{"formula": "1T-HfSe₂", "case": "-1% uniaxial strain along [11-20]", "xc": "LDA", "strain energy per atom [meV per atom]": 0.899, "uniaxial stress (tension positive) [GPa]": -1.091}
{"formula": "AlN (aluminum nitride)", "case": "-3% biaxial strain in the (11-20) plane", "xc": "MEAM (force field)", "strain energy per atom [meV per atom]": 10.36, "⟨σ_∥⟩ (tension positive) [GPa]": -4.835}
{"formula": "Hf₂ZrTiO₈ (hafnium zirconium titanium oxide)", "sg": "P4̄2m, #111", "case": "+1.2% biaxial strain in the (001) plane", "xc": "PW91", "strain energy per atom [meV per atom]": 3.941, "⟨σ_∥⟩ (tension positive) [GPa]": 4.652}
{"formula": "BaSrHfTiO₆", "sg": "F4̄3m, #216", "case": "+3.6% biaxial strain in the (110) plane", "xc": "PET-OMat-S (machine-learned potential)", "strain energy per atom [meV per atom]": 26.42, "⟨σ_∥⟩ (tension positive) [GPa]": 7.584}
{"formula": "W₂MoSi₆ (tungsten molybdenum silicide)", "sg": "C2/m, #12", "case": "-0.5% biaxial strain in the (001) plane", "xc": "MACE-MPA-0 (machine-learned potential)", "strain energy per atom [meV per atom]": 1.293, "⟨σ_∥⟩ (tension positive) [GPa]": -3.074}
{"formula": "α-quartz SiO2", "sg": "P3121", "case": "+1.5% biaxial strain in the (0001) plane", "xc": "Tersoff (force field)", "strain energy per atom [meV per atom]": 1.998, "⟨σ_∥⟩ (tension positive) [GPa]": 1.562}
{"formula": "Au3InSb", "sg": "P2/m", "case": "-3% uniaxial strain along [001]", "xc": "PBEsol", "remark": "doubtful", "strain energy per atom [meV per atom]": 3.657}
{"formula": "Fe2CoPt", "sg": "Pmm2", "case": "+1.6% biaxial strain in the (001) plane, other dimensions held", "xc": "EAM (force field)", "remark": "doubtful: it relaxed to a cell whose proportions differ from the given one's by over 8%", "strain energy per atom [meV per atom]": 8.662, "⟨σ_∥⟩ (tension positive) [GPa]": 7.087}
{"formula": "ordered PdGe₀.₅Si₀.₅", "sg": "Pmc2₁, #26", "case": "-2% uniaxial strain along [001]", "xc": "MACE-MPA-0 (machine-learned potential)", "strain energy per atom [meV per atom]": 2.784, "uniaxial stress (tension positive) [GPa]": -2.914}
{"formula": "Mn₂FeNi intermetallic", "sg": "P4/mmm, #123", "case": "-1.5% biaxial strain in the (100) plane", "xc": "MEAM (force field)", "strain energy per atom [meV per atom]": -1.583, "⟨σ_∥⟩ (tension positive) [GPa]": 1.940}
{"formula": "Ge₂SiC", "sg": "P4̄m2, #115", "case": "+2% biaxial strain in the (100) plane", "xc": "PET-MAD-S 1.6 (machine-learned potential)", "strain energy per atom [meV per atom]": 9.326, "⟨σ_∥⟩ (tension positive) [GPa]": 4.436}
{"formula": "Cr₂AgTe₄ (chromium silver telluride)", "sg": "Fd3̄m, #227", "case": "-0.5% biaxial strain in the (001) plane", "xc": "PET-OMat-S (machine-learned potential)", "strain energy per atom [meV per atom]": 0.274, "⟨σ_∥⟩ (tension positive) [GPa]": -0.337}
{"formula": "LaCuOSe", "sg": "P4/nmm, #129", "case": "-2.4% biaxial strain in the (001) plane", "xc": "MACE-MPA-0+D3(BJ) (machine-learned potential)", "strain energy per atom [meV per atom]": 9.233, "⟨σ_∥⟩ (tension positive) [GPa]": -3.679}
{"formula": "Ti2IrPtSi4", "sg": "Pm", "case": "+0.5% uniaxial strain along [010]", "xc": "PET-MAD-S 1.6 (machine-learned potential)", "strain energy per atom [meV per atom]": 0.144, "uniaxial stress (tension positive) [GPa]": 0.628}
{"formula": "MgMn₅S₃Se₃", "sg": "P3m1, #156", "case": "+3% biaxial strain in the (10-10) plane", "xc": "MACE-MPA-0 (machine-learned potential)", "strain energy per atom [meV per atom]": 7.938, "⟨σ_∥⟩ (tension positive) [GPa]": 1.768}
{"formula": "ordered Ta₀.₅Nb₀.₅P", "sg": "Pc, #7", "case": "+2% biaxial strain in the (001) plane, other dimensions held", "xc": "PET-OMat-S+D3(BJ) (machine-learned potential)", "strain energy per atom [meV per atom]": 19.60, "⟨σ_∥⟩ (tension positive) [GPa]": 9.633}
{"formula": "ordered CdS₀.₄Se₀.₆", "sg": "C2/m, #12", "case": "+4.5% shear strain between [100] and [010]", "xc": "r2SCAN", "strain energy per atom [meV per atom]": 5.179, "shear stress σ_s [GPa]": 1.677}
{"formula": "KLiTa2O6", "sg": "Pmm2", "case": "-0.8% uniaxial strain along [010]", "xc": "MACE-MPA-0 (machine-learned potential)", "strain energy per atom [meV per atom]": 0.739, "uniaxial stress (tension positive) [GPa]": -2.283}
{"formula": "Mo2SeS3", "case": "sheet, -2.4% uniaxial strain along a shortest lattice vector", "xc": "PET-MAD-S 1.6 (machine-learned potential)", "strain energy per atom [meV per atom]": 6.685, "uniaxial stress (tension positive) [N/m]": -3.050}
{"formula": "cubic Ca₃PCl₃", "case": "+3.6% shear strain between [110] and [001]", "xc": "PBE+D3", "strain energy per atom [meV per atom]": 2.162, "shear stress σ_s [GPa]": 0.744}
{"formula": "MgZnO2", "sg": "P-4m2", "case": "+1% biaxial strain in the (001) plane, other dimensions held", "xc": "PET-MAD-S 1.6 (machine-learned potential)", "strain energy per atom [meV per atom]": 2.034, "⟨σ_∥⟩ (tension positive) [GPa]": 2.725}
{"formula": "ordered Sn₀.₅Si₀.₅O₂", "sg": "Cmmm, #65", "case": "-0.5% uniaxial strain along [100]", "xc": "PBE", "strain energy per atom [meV per atom]": 0.362, "uniaxial stress (tension positive) [GPa]": -1.906}
{"formula": "RuNiGe₄ (ruthenium nickel germanide)", "sg": "R3̄m, #166", "case": "+1% uniaxial strain along [11-20]", "xc": "PET-MAD-S 1.6 (machine-learned potential)", "strain energy per atom [meV per atom]": 0.277, "uniaxial stress (tension positive) [GPa]": 0.559}
{"formula": "FePt₂Cu intermetallic", "sg": "Pmmm, #47", "case": "+1% uniaxial strain along [010]", "xc": "EAM (force field)", "strain energy per atom [meV per atom]": 0.391, "uniaxial stress (tension positive) [GPa]": 1.000}